Bi<sub>3</sub>Ti/a-Al<sub>2</sub>O<sub>3</sub> was studied in r²SCAN with HSE06 band edges (remark: a learned potential made the glass; doubtful), where its p-type Schottky barrier equals 4.127 eV. Within r²SCAN+rVV10, tantalum nitride (10-10) (P-6m2)/silver gallium sulfide (101) (I-42d) is found to have a shortest interfacial contact distance of 2.04 Å and a dipole-induced potential shift at the interface of -0.65 eV. Within r²SCAN+rVV10 with HSE06 band edges, P4/mmm MnAl(101) on P-3m1 SrMg2N2(10-11) (remark: this method failed a lab check: a barrier's change between two metals on one substrate) is found to have an n-type Schottky barrier of 2.14 eV and a p-type Schottky barrier of 0.80 eV. Within r²SCAN+rVV10, alumina(100) (C2/m)/titanium aluminide (001) (P4/mmm) (remark: this method missed its lab check) is found to have an out-of-plane static permittivity of the film's bulk crystal of 8.03 and an optical dielectric constant of the film's bulk crystal along the film normal of 3.01. Within r²SCAN+rVV10, palladium(111) (Fm-3m)/yttrium orthosilicate (11-1) (C2/c) is found to have a shortest interfacial contact distance of 2.02 Å and a dipole-induced potential shift at the interface of 1.45 eV. zirconium disilicide (010) (Cmcm)/OsAs<sub>2</sub>(010) (Pnnm) was studied in r²SCAN+rVV10 (remark: this method failed a lab check: work of separation), where its separation work equals 2.50 J m-2. Within r2SCAN, nickel/a-HfO<sub>2</sub> (remark: a learned potential made the glass) is found to have an electrode work function (WF) after interface cleavage of 4.343 eV and an unrelaxed W<sub>sep</sub> of 2.052 J m-2. zinc oxide (000-1) with a RuGa overlayer was studied in r2SCAN, where its interfacial energy per unit area (γ<sub>int</sub>) equals 1.49 J m-2.